crystal; space group; system; method; calculated VBM–CBM gap [eV]; experiment
Ba2MgUO6; Fm-3m; +3% biaxial strain in the (111) plane; r²SCAN; 2.24; -
CaGe2P2; #166; -; r²SCAN-L; 0.00; -
Cd2Hg2SeTe3; Amm2; -; r²SCAN; 0.00; -
BaRhO6Cl; #149; -; HSE06; 2.33; -
BiSb3S3Te3; #6; -; r²SCAN0; 1.01; -
chromium diboride; #166; -; PBEsol; 0.00; CrB2 (P6/mmm): band gap 0 eV (a metal, no gap)
Y2V2O7; #227; at 4.5 GPa; PBEsol; 0.00; -
ScHf2NbO8; #119; on the lattice of AlHf2NbO8; BLYP; 2.94; -
LaIr2Zn2; #139; +3.6% shear strain between [100] and [001]; HSE06; 0.00; -
Ge2Si; #139; started as I4/mmm; TM; 0.00; -
Cs2KMoBr6; #225; -; DD-r²SCANH; 5.12; -
PbFCl-type gadolinium oxide chloride; -; -; HSE06; 5.98; -
IrCu5; #155; -0.75% biaxial strain in the (10-10) plane; HSE12s; 0.00; -
Pd5Bi; #67; -; r²SCAN; 0.00; -
Rb3AlF6; I4/mmm; -; HSE06; 7.57; -
scheelite SrWO4; I41/a; -; HSE06; 5.95; -
Mg2TiSiN4; #31; +1.5% biaxial strain in the (001) plane; DD-RSH-CAM; 4.62; -
ScGaAl2N4; #1; -; rMS-RPBEl; 3.40; -
Nb8CuNi3; C2/m; -; HISS+SOC; 0.00; -
BaZnGe2O6; R-3; -; PBEsol; 2.84; -
C2H8ClNOGe; #2; -; rVV10; 3.50; -
UCoGa5; #123; +0.5% biaxial strain in the (001) plane; HSE06; 0.00; unstrained UCoGa5 (P4/mmm): band gap 0 eV (a metal, no gap)
Mn2Au3; #139; +1% biaxial strain in the (001) plane; PBEsol; 0.00; -
PdPb; #63; -; vdW-DF3-opt2; 0.00; -